Formula, System, Functional, Remark, Infrared band strength per cell for out-of-plane polarisation [km/mol]
α-cristobalite SiO2(101) with 4.9 single silanols per nm², "band of the bend of OH bonded to Si (mixed with the Si-O stretch of OH bonded to Si; motion of the slab's own bonds; the 2nd highest in wavenumber of 3 such; one mode per cell) at the reacting site after the step Ta-O-H* + HfCl4 → Ta-O-HfCl3* + HCl (earlier: TaCl5 binds at O-H and loses Cl as HCl, then H2O replaces the grafted group's Cl with OH, releasing HCl (four times)), 1.6 nm² cell", PBEsol, not checked against measurements; the product may have lower forms, 2.8